Computed values

According to r2SCAN, KHoBeF6 [P21/m] has an average Bader volume per K atom of 18.9 Å³, an average Bader volume per Ho atom of 12.0 Å³, an average Bader volume per Be atom of 1.3 Å³ and an average Bader volume per F atom of 14.0 Å³.
According to r2SCAN+rVV10, K2CeYSe4 [P2/m] has an n-type DOS effective mass of 1.3 m0, a N_C (300 K) of 3.9e+19 cm⁻³, a gap to the next-higher conduction band in the same spin channel of 0.00 eV, an opposite-spin CB edge relative to the overall CB minimum of 0.08 eV, a density-of-states mass m_d* for holes of 16 m0 and a N_v at 300 K of 1.5e+21 cm⁻³.